Simulation summary

At the rVV10 level, ZrSc$_5$Sb$_6$ in C2/m shows a density of states within about 0.4 eV of the Fermi energy of 0.330 states/eV per atom.
According to r2SCAN meta-GGA, a N-on-O substitution (site 1 of 2) in FeSrBa$_2$O$_6$ in I4/m (1 in 24) has a density of states within about 0.4 eV of the Fermi energy of 0.384 states/eV per atom, a near-E$_F$ spin polarization of -81.26 %, a total magnetization of the cell of 17 μB and a largest on-site spin moment of 2.449 μB.
At the TM level, a Nb-on-vanadium substitution in MoV in Pm$\bar{3}$m (1 in 16) shows a density of states within about 0.4 eV of the Fermi energy of 0.848 states/eV per atom.
At the DFT (PBEsol) level, Sc3Zr3FeBi2 in P-62m shows a density of states within about 0.4 eV of the Fermi energy of 1.161 states/eV per atom.
According to r2SCAN meta-GGA, a Si-on-Cr substitution in Ir$_3$Cr in Pm$\bar{3}$m (1 in 8) has a density of states within about 0.4 eV of the Fermi energy of 0.682 states/eV per atom, a near-E$_F$ spin polarization of 31.62 % and a largest on-site spin moment of 2.474 μB.
According to TM, AlPt$_6$Hf in P4/mmm has a density of states within about 0.4 eV of the Fermi energy of 0.469 states/eV per atom.
At the r2SCAN meta-GGA level, a neutral O-site vacancy (site 3 of 3) in La$_6$CO$_5$ in C2/m (36-atom cell) shows a density of states within about 0.4 eV of the Fermi energy of 0.436 states/eV per atom.
At the TM level, Au substituting for Pd in SrPd4In in F-43m (1 in 16) shows a density of states within about 0.4 eV of the Fermi energy of 0.451 states/eV per atom.
At the HISS level, LaGe$_5$ in Immm shows a density of states within about 0.4 eV of the Fermi energy of 0.326 states/eV per atom.
According to DFT (PBEsol), a Ta-on-vanadium substitution (site 1 of 7) in MnV$_{15}$ in Cmmm (1 in 30) has a density of states within about 0.4 eV of the Fermi energy of 1.450 states/eV per atom.
At the HSE06 hybrid DFT level, a Ge-on-Ga substitution in GaCu$_2$RuSc$_4$ in R$\bar{3}$m (1 in 4) shows a density of states within about 0.4 eV of the Fermi energy of 0.468 states/eV per atom.
According to OFR2, Zr$_5$S$_8$ in C2/m has a density of states within about 0.4 eV of the Fermi energy of 0.430 states/eV per atom.
At the HISS+SOC level, an As-on-S substitution (next to 1 Hf and 2 Ta) in Pt$_2$Ta$_2$HfS$_{10}$ in P$\bar{1}$ (1 in 20) shows a density of states within about 0.4 eV of the Fermi energy of 0.211 states/eV per atom.
At the HSE06 hybrid DFT level, a neutral N-site vacancy (site 2 of 3) in Nb$_2$ZrN$_3$ in P$\bar{6}$m2 (48-atom cell) shows a density of states within about 0.4 eV of the Fermi energy of 0.285 states/eV per atom.
According to vdW-DF2, a neutral C interstitial defect in V$_3$P in I$\bar{4}$ (32-atom cell) has a density of states within about 0.4 eV of the Fermi energy of 0.860 states/eV per atom.
At the r2SCAN meta-GGA level, a neutral F-site vacancy (site 2 of 3) in GaPdF$_6$ in P$\bar{1}$ (32-atom cell) shows a density of states within about 0.4 eV of the Fermi energy of 0.375 states/eV per atom.